DFT results

| formula | theory | remark | result |
|---|---|---|---|
| cubic LaN (100)/tetragonal AlInAs<sub>2</sub> (001) [zincblende (100)] heterointerface | r2SCAN+rVV10 with HSE06 band edges | this method missed its lab check | valence offset (film less substrate) -0.50 eV; conduction offset (film less substrate) -1.29 eV |
| rhombohedral BaTiO<sub>3</sub> (11-20)/orthorhombic KCuO<sub>2</sub> (110) heterointerface | r2SCAN+rVV10 with HSE06 band edges | - | valence offset (film less substrate) 0.05 eV; conduction offset (film less substrate) 0.78 eV |
| tetragonal Bi<sub>2</sub>OS<sub>2</sub> (001)/hexagonal WSe<sub>2</sub> (0001) heterointerface | r2SCAN+rVV10 with HSE06 band edges | - | valence offset (film less substrate) -0.25 eV; conduction offset (film less substrate) -0.99 eV |
| chalcopyrite ZnSnSb<sub>2</sub> (101)/chalcopyrite AgGaTe<sub>2</sub> (101) heterointerface, fit 2 | r2SCAN+rVV10 | this method missed its lab check | valence offset (film less substrate) 0.32 eV; conduction offset (film less substrate) -0.24 eV |
| cubic CuBr (100)/tetragonal ZnSnP<sub>2</sub> (100) heterointerface, fit 2 | r2SCAN+rVV10 with dielectric-dependent hybrid r2SCAN band edges | not checked against measurements | valence offset (film less substrate) -0.12 eV |
| P4/nmm Bi2OS2(001) on P-6m2 GaSe(0001) | r2SCAN+rVV10 with HSE06 band edges | - | valence offset (film less substrate) 0.05 eV; conduction offset (film less substrate) -1.07 eV |
| monoclinic BiSe<sub>2</sub> (100)/tetragonal BaTiO<sub>3</sub> (100) heterointerface | r2SCAN+rVV10 with HSE06 band edges | - | valence offset (film less substrate) 2.44 eV; conduction offset (film less substrate) -0.14 eV |
| F-43m CuI(100) on I-42d ZnSnAs2(100), fit 3 | hybrid DFT (HSE06) | not checked against measurements | valence offset (film less substrate) 0.29 eV |
| rhombohedral BaTiO<sub>3</sub> (11-20)/rhombohedral Bi<sub>2</sub>Te<sub>3</sub> (0001) heterointerface | r2SCAN+rVV10 with HSE06 band edges | - | valence offset (film less substrate) -2.12 eV; conduction offset (film less substrate) 1.46 eV |
| cubic MgRh<sub>2</sub>O<sub>4</sub> (100)/kesterite Cu<sub>2</sub>ZnGeTe<sub>4</sub> (001) heterointerface | r2SCAN+rVV10 with HSE06 band edges | this method missed its lab check | valence offset (film less substrate) -1.28 eV; conduction offset (film less substrate) 1.51 eV |
| 4H SiC (0001)A/orthorhombic Ag<sub>2</sub>SeO<sub>4</sub> (001) heterointerface | r2SCAN+rVV10 with HSE06 band edges | - | valence offset (film less substrate) 0.45 eV; conduction offset (film less substrate) 1.56 eV |
| tetragonal AgInS<sub>2</sub> (101)/tetragonal ZnSnAs<sub>2</sub> (101) heterointerface, fit 2 | r2SCAN+rVV10 with dielectric-dependent hybrid r2SCAN band edges | this method missed its lab check | valence offset (film less substrate) -0.76 eV; conduction offset (film less substrate) 0.37 eV |
| cubic AlAs (110)/trigonal BiPO<sub>4</sub> (10-10) heterointerface | r2SCAN+rVV10 with HSE06 band edges | - | valence offset (film less substrate) 2.66 eV; conduction offset (film less substrate) -0.27 eV |
| orthorhombic FeSe<sub>2</sub> (101)/orthorhombic YCuS<sub>2</sub> (100) heterointerface | r2SCAN+rVV10 with HSE06 band edges | - | valence offset (film less substrate) 0.36 eV; conduction offset (film less substrate) -0.73 eV |
| chalcopyrite ZnSnSb<sub>2</sub> (101)/chalcopyrite AgAlTe<sub>2</sub> (101) heterointerface, fit 2 | r2SCAN+rVV10 with HSE06 band edges | this method missed its lab check | valence offset (film less substrate) 0.59 eV |
| tetragonal MgF<sub>2</sub> (110)/cubic BAs (111)B heterointerface | r2SCAN+rVV10 with HSE06 band edges | - | valence offset (film less substrate) -6.78 eV; conduction offset (film less substrate) 1.09 eV |
| P4/nmm Bi2OS2(001) on R-3m MgAl2Se4(0001) | r2SCAN+rVV10 with HSE06 band edges | - | valence offset (film less substrate) 0.11 eV; conduction offset (film less substrate) -1.19 eV |
| Pnma Cd2GeAs4(001) on P3121 Te(10-10) | r2SCAN+rVV10 with HSE06 band edges | - | valence offset (film less substrate) -0.10 eV; conduction offset (film less substrate) 0.27 eV |
| Fd-3m Ge(100) on P-4m2 Si3Ge(110) [diamond structure (100)], fit 2 | r2SCAN+rVV10 with HSE06 band edges | not checked against measurements | valence offset (film less substrate) 0.59 eV; conduction offset (film less substrate) 0.44 eV |
| tetragonal AlInAs<sub>2</sub> (001) [zincblende (100)]/tetragonal BaHfN<sub>2</sub> (001) heterointerface | r2SCAN+rVV10 with HSE06 band edges | this method missed its lab check | valence offset (film less substrate) 0.74 eV; conduction offset (film less substrate) 0.00 eV |
| Pbam PbZrO3(011) on P3121 GeO2(10-10) | r2SCAN+rVV10 with HSE06 band edges | - | valence offset (film less substrate) 2.02 eV; conduction offset (film less substrate) 0.05 eV |
| tetragonal Sr<sub>2</sub>TiO<sub>4</sub> (001)/tetragonal Bi<sub>2</sub>OS<sub>2</sub> (001) heterointerface | r2SCAN+rVV10 with HSE06 band edges | - | valence offset (film less substrate) -1.39 eV; conduction offset (film less substrate) 1.48 eV |
| orthorhombic LaAsTe (001)/orthorhombic Ba<sub>5</sub>Sb<sub>4</sub> (001) heterointerface | r2SCAN+rVV10 with HSE06 band edges | this method missed its lab check | valence offset (film less substrate) -0.18 eV |
| hexagonal InN (0001)A/hexagonal CdS (10-10) heterointerface | r2SCAN+rVV10 with HSE06 band edges | - | valence offset (film less substrate) 0.74 eV; conduction offset (film less substrate) -0.77 eV |